AlSn3Zr5 in P63/mcm (r2SCAN structure) was studied in PBEsol, where its G/A (ballistic) across (0001) equals 0.503 ×10¹⁵ S/m², its G/A (ballistic) across (10-10) equals 0.226 ×10¹⁵ S/m², its G/A (ballistic) across (11-20) equals 0.229 ×10¹⁵ S/m² and its G/A (ballistic) across (10-11) equals 0.432 ×10¹⁵ S/m².
One impact of a neutral 25 eV Ar atom on initially bare Si(100), with buckled dimers (p(2×2)), after adding 13.5 F per nm² (incident along the normal, aimed at a point 0.1 Å from the middle of the widest gap between the top atoms, on a line that passes 1.44 Å from F 0.5 Å below the top and 0.89 Å from Si 3.5 Å below the top, slab at 0 K, at the moment of the greatest force on the projectile) was studied in PBEsol on r²SCAN geometries (remark: not checked against measurements; one trajectory, not a mean), where its potential energy U, with U = 0 for the slab at rest and the projectile infinitely far away equals 13.22 eV.
Within optB88-vdW//rev-vdW-DF2, dissociation of adsorbed CH2C(CH)N into CH2CCH* and N* on Al-terminated θ-CuAl2(001) (remark: not checked against measurements; the surface itself rearranges) is found to have a reaction energy with each species adsorbed separately of -0.69 eV.
Within CCSD(T)//PBE0-D3(BJ), the gas-phase reaction Hf(MeCp)2Me(OMe) + H2O → Hf(MeCp)2Me(OH) + MeOH (remark: not checked against measurements; the barrier from the reactants' complex may be much higher) is found to have a single-step enthalpy barrier at 298 K from separated reactants of 22.5 kJ/mol.
AlH2(N(CH3)3)/NiAl(110) (Al/Ni termination) was studied in r²SCAN+rVV10//rev-vdW-DF2 (remark: the same calculation in rev-vdW-DF2 missed its lab check), where its ΔE_f [Al(s), CH4(g), NH3(g), H2(g) reference] equals 0.87 eV.
Within r²SCAN with half a core hole, an O atom (neighbours Ga at 1.83 Å (which has 4 O), Ga at 1.87 Å (5 O), In at 2.22 Å (5 O); 3.32 Å from the defect) at an O vacancy (charge 0; the missing O was bonded to 2 In and 1 Zn; nearest metals In at 1.8 Å, In at 1.9 Å, Zn at 2.0 Å, Ga at 3.0 Å and Zn at 3.4 Å) in amorphous InGaZnO4 quenched at 3 K/ps (remark: such values missed their lab check; a learned potential made the glass) is found to have an O K-edge absorption onset shift relative to the same atom without the defect of -0.92 eV and a centre-of-gravity shift of the O K-edge absorption spectrum with respect to the same atom in the defect-free cell of 0.07 eV.
Within ωB97M-V//ωB97X-D3(BJ), the gas-phase dissociation AlMe(iBu)⁻ → Al(iBu) + CH3⁻ (remark: not checked against measurements) is found to have an E_diss at 0 K of 2.82 eV.
Within B2GP-PLYP-D3(BJ)//ωB97X-D3(BJ), gaseous ZrCp2Me (name: bis(cyclopentadienyl)(methyl)zirconium) (remark: not checked against measurements; a ground state's spin is unsure) is found to have an electron affinity E(optimized neutral) − E(optimized anion) of 0.27 eV and a VDE (anion) of 0.30 eV.
Within r²SCAN+rVV10, N2O adsorbed on bare Ir(111) (coverage 0.98 per nm², intact) (remark: this method missed its lab check; at best metastable, as a reacted form is lower in r2SCAN+rVV10) is found to have an adsorption energy (negative if bound) of -0.60 eV.
An O atom (bonded to 2 In and 1 Ga; 3.46 Å from the defect) at interstitial H (charge +1; as a hydroxyl; nearest metals Ga at 2.4 Å, In at 2.4 Å, Ga at 2.6 Å, Ga at 2.6 Å and In at 2.8 Å) in amorphous In-Ga oxide (In:Ga = 2:1) was studied in HSE06 on r²SCAN geometries (remark: such values missed their lab check; a learned potential made the glass; includes a lasting rearrangement of the glass), where its ¹⁷O NMR quadrupolar coupling parameter C_Q equals 5.52 MHz.
Within r²SCAN+rVV10, aniline inhibitor adsorbed on uncovered Ru(0001) (coverage 0.99 per nm², intact) (remark: this method missed its lab check) is found to have an adsorption energy (negative if bound) of -3.46 eV.
A C atom (in a molecule with no bond to the surface; bonded to N and 3 C; one of 2 alike) of intact adsorbed SiH2(NHtBu)2 on OH-terminated α-cristobalite SiO2(101) bearing 4.9 single Si–OH groups per square nanometer (coverage 0.61 per nm²) was studied in HSE06 ΔSCF on r²SCAN+rVV10 geometries (remark: not checked against measurements), where its core-level C 1s binding-energy shift (relative to C bonded to N and 3 C in gaseous SiH2(NHtBu)2) equals 0.36 eV.
the aqueous cleavage of the Si-N bond of Si(OH)3-NHCH3 (a cluster model of SiCN) by water (helped by H3PO4) (3 further explicit waters, etchant at 1 mol/L, associative path) was studied in ωB97M-V/SMD//B3LYP-D4 (remark: this method missed its lab check; ωB97M-V's Si-N barriers are far below those from measured etch rates), where its electronic part (gas phase) of the Gibbs activation barrier at 25 °C equals 120.0 kJ/mol, its implicit solvation contribution to the free energy barrier at 25 °C equals -71.0 kJ/mol, its zero-point energy contribution to the Gibbs free energy of activation at 25 °C equals -8.9 kJ/mol, its thermal enthalpy term in the activation free energy at 25 °C equals -0.2 kJ/mol and its −TΔS‡ at 25 °C equals -1.0 kJ/mol.
solid Hf(hmds)2Cl2 (molecular crystal, space group P212121, 4 formula units per primitive cell, hypothetical packing copied from the Ti analogue) was studied in rev-vdW-DF2 (remark: this method missed its lab check on differences between like compounds; the real compound may be bridged, and far less volatile; this functional's sublimation energies depend on the pseudopotentials), where its magnitude of the static lattice energy (vibrations neglected) equals 119.1 kJ/mol, its latent heat of sublimation at 298 K, estimated by subtracting 2RT from the static energy equals 114.1 kJ/mol, its negative of the intermolecular contribution to the lattice energy (−U_inter) equals 125.1 kJ/mol and its energy of the gas-phase optimised molecule relative to the isolated molecule in its crystal conformation equals -6.0 kJ/mol.
Within r²SCAN+rVV10, a free-standing (001) film of 5 cation layers cut from β (C2/m) Ga2O3 (indexed on a 12.2 × 3.0 × 5.8 Å cell, bare) (remark: not checked against measurements) is found to have a mean cation q_Bader (cation layer 1 from the higher-E_vac face) of 1.90 e, a mean cation q_Bader (cation layer 2 from the higher-E_vac face) of 1.96 e, a mean cation q_Bader (cation layer 3 from the higher-E_vac face) of 1.95 e, a mean cation q_Bader (cation layer 4 from the higher-E_vac face) of 1.93 e and a mean cation q_Bader (cation layer 5 from the higher-E_vac face) of 1.92 e.
A Zn atom (bonded to 4 O; 3.97 Å from the defect) at interstitial H (charge -1; as H on metal; nearest metals Zn at 1.7 Å, Zn at 1.7 Å, Zn at 2.9 Å, In at 2.9 Å and Zn at 3.1 Å) in amorphous In-Zn oxide (In:Zn = 1:3) was studied in r²SCAN (remark: such values missed their lab check; a learned potential made the glass; usually not the lowest form at this charge), where its C_Q(⁶⁷Zn) equals 31.3 MHz and its asymmetry parameter η of the electric field gradient tensor equals 0.32.
the transition state of the gas-phase protolysis Mo(CH2CHCH2)Cp(CO)2 + HCl → Mo(CH2CHCH2)Cl(CO)2 + CpH (singlet path) was studied in ωB97X-D3(BJ), where its Mo-C distance (breaking bond) equals 2.30 Å, its Mayer bond index of the breaking Mo···C bond equals 2.02, its H-Cl distance (breaking bond) equals 1.92 Å, its Mayer bond index of the breaking H···Cl bond equals 0.30, its length of the forming Mo–Cl bond equals 3.50 Å and its Mayer bond order of the forming Mo-Cl bond equals 0.17.
the gas-phase dissociative ionization e⁻ + SnMeBr3 → SnBr3 + CH3⁺ + 2 e⁻ was studied in CCSD(T)//ωB97X-D3(BJ) (remark: not checked against measurements), where its thermochemical threshold at 0 K equals 12.63 eV.
Within B2GP-PLYP-D3(BJ)//ωB97X-D3(BJ), the gas-phase dissociation Rh(OMe)2 → Rh(OMe) + OCH3 (remark: not checked against measurements) is found to have a bond cleavage energy at 0 K of 3.07 eV.
B trapped at a vacancy of Al in AlRh in Pm-3m (B next to 4 Rh and 1 Al, including the vacancy's formation, B taken from α-rhombohedral B, removed Al referred to the pure element) was studied in r²SCAN (remark: not checked against measurements), where its solution energy without ZPE correction equals 3.25 eV.
Within r²SCAN+rVV10 on r²SCAN geometries, one impact of a neutral 5 eV O atom on clean m-HfO2(-111) (incident along the normal, on a line that passes 0.80 Å from O 1.2 Å below the top and 1.59 Å from Hf 1.2 Å below the top, slab at 0 K, at the moment of the greatest force on the projectile) (remark: not checked against measurements; one trajectory, not a mean) is found to have a potential energy U, with U = 0 for the slab at rest and the projectile infinitely far away of 2.57 eV.
Randomly placed Nb vacancies in NbSi2 in P6222 (12.2 per 100 lattice sites, or 37% of the Nb sites, atoms at rest, averaged over directions) was studied in r²SCAN + Kubo-Greenwood on PBEsol geometries (remark: not checked against measurements), where its residual (zero-temperature) resistivity equals 207 micro-ohm cm and its residual resistivity per unit defect concentration equals 17 μΩ cm per % of sites.
CH2* on Al-terminated RuAl(100) was studied in r²SCAN+rVV10//rev-vdW-DF2 (remark: the same calculation in rev-vdW-DF2 missed its lab check), where its formation energy referenced to gas-phase CH4 and H2 equals 1.34 eV.
Within transition-state theory on HSE06-D3(BJ)//r²SCAN+rVV10, the reaction [C6H6N]* + MoOF4 → F* + [C6H6N]MoOF3 at a full inhibitor layer of aniline (bound by aniline + OH* → C6H6N* + H2O; 4.5 per nm²), less one molecule per cell, on a-Al2O3 slab with 7.2 surface OH per nm² (1.11 nm² cell, gas at 10 Pa) (remark: not checked against measurements; from a constrained structure, not a true saddle; its electronic state is in doubt; one patch of a glass that a learned potential made; the slab has a lower form; with estimated vibrations) is found to have an Arrhenius activation energy of the reaction from the adsorbed state at 400 °C of 1.04 eV and a log10 of the rate constant from the adsorbed state in s⁻¹ at 400 °C of 5.5.
Te on Au's site at the intrinsic stacking fault on (111) in Au in Fm-3m was studied in PBEsol on rescaled r²SCAN geometries (VASP) (remark: not checked against measurements), where its ΔE_seg (site adjacent to the fault plane, nearest position, negative = segregation favored) equals -0.147 eV.
P substituting for Co (P_Co) in B20 CoSi was studied in r²SCAN (remark: not checked against measurements), where its lowest principal value of the force dipole tensor (positive when it dilates the crystal) equals 4.7 eV, its intermediate principal elastic dipole component (sign convention: positive = expansive) equals 10.7 eV and its P_1 (elastic dipole principal values ordered P_1 ≥ P_2 ≥ P_3, positive for dilatation of the crystal) equals 20.1 eV.
Within RPBE//r²SCAN+rVV10, the etch step CF3I(g) → CF3 (on 2 Mg and 1 O) + I (on 2 Mg) (CF3I breaking its C-I bond) on clean MgO(100) surface (1.41 nm² cell) (remark: not checked against measurements) is found to have a pre-reaction adsorption energy (negative = favorable) of 0.26 eV and a reaction energy from separated reactants to product of -0.58 eV.
Within r²SCAN with a full core hole, an O atom (neighbours Ga at 1.90 Å (which has 5 O), Ga at 1.94 Å (4 O), Zn at 2.18 Å (4 O), In at 2.25 Å (5 O); 1.91 Å from the defect) at an O vacancy (charge +2; the missing O was bonded to 3 Ga; nearest metals Ga at 1.9 Å, Ga at 1.9 Å, Ga at 2.4 Å, Zn at 2.7 Å and Zn at 3.1 Å) in non-crystalline In–Ga–Zn oxide with [In]:[Ga]:[Zn] = 1:3:2 (1 eV broadening, energy scale calibrated to ZnO's measured peak) (remark: such values missed their lab check; a learned potential made the glass) is found to have an E_onset (O K-edge, σ = 0.25 Mb) of 531.94 eV, an O K-edge XAS centroid (528–548 eV) of 538.75 eV, an E_peak (O K-edge XAS, peak 1 of 3) of 535.0 eV, an energy position of oxygen K-edge XANES peak 2 of 3 of 537.6 eV and an E_peak (O K-edge absorption, peak 3 of 3) of 547.0 eV.
A Zn atom (with a share of the trapped electrons; neighbours O at 1.92 and 1.93 Å; nearest metal Zn at 2.44 Å; 4.16 Å from the defect) at interstitial H (charge -1; as a hydroxyl; nearest metals Ga at 2.4 Å, Zn at 2.4 Å, Zn at 2.7 Å, Zn at 3.1 Å and Zn at 3.2 Å) in amorphous Ga-Zn oxide (Ga:Zn = 1:1) was studied in r²SCAN ΔSCF (remark: not checked against measurements; a learned potential made the glass; metals trap two of the electrons, and in HSE06 such forms are almost never as stable as charge +1; includes a lasting rearrangement of the glass; without the cell's charged background, about 0.2 eV higher per unit of positive charge), where its XPS chemical shift ΔE_b of the Zn 2p level relative to its mean in the defect-free film equals 0.41 eV.
the reaction NH3* → NH2* + H* on Al/Ir-terminated IrAl(110) was studied in harmonic transition-state theory on r²SCAN+rVV10//rev-vdW-DF2 (remark: the same calculation in rev-vdW-DF2 missed its lab check on barriers), where its log10(k_f/s⁻¹) at 200 °C equals 1.4, its log10(k_f/s⁻¹) at 300 °C equals 3.3, its log10(k_f/s⁻¹) at 400 °C equals 4.7, its log₁₀(k_−1/s⁻¹), reverse step, per site with θ = 1 for each reacting adsorbate, T = 300 °C equals 0.7 and its log10 of the reactive sticking coefficient at 300 °C equals -3.2.
the reaction Rh(cod)(Cp)* → Rh(cyclo[CCHCHCHCH])(cod)* + H* on Rh(111) precovered with 10.2 H per nm² (1.57 nm² cell, cod: 1,5-cyclooctadiene) was studied in harmonic transition-state theory on r²SCAN+rVV10//rev-vdW-DF2 (remark: the same calculation in rev-vdW-DF2 missed its lab check on clean surfaces' barriers; the barrier may be too high, as the path starts above the reactants' lowest state; any barrier to entering the layer is left out; the slab's lower magnetic state isn't used; may be too fast, as any rise to the separated fragments isn't counted), where its log10 of the reactive sticking coefficient at 300 °C, neglecting site blocking by the layer equals 0.0.
Within HSE06 on r²SCAN+rVV10 geometries, wurtzite GaN with Gd on 41.7% of the cation sites (stress-free, one quasi-random Ga28Gd20N48 cell, lowest unconstrained path found for polarization reversal in 48 formula units) (remark: 4f levels left out) is found to have a calculated electronic band gap (at the transition state) of 2.57 eV.